Simulation summary

Within a hydrogen-like model (on r2SCAN+rVV10's band mass), Ge on Al's site in Mg8Al11Sn8As27 (I-4) (remark: a hydrogen-like estimate) is found to have a Ge donor level below the conduction band minimum of 0.01 eV and a trap depth of the deepest defect level, relative to the nearest band edge of 0.01 eV.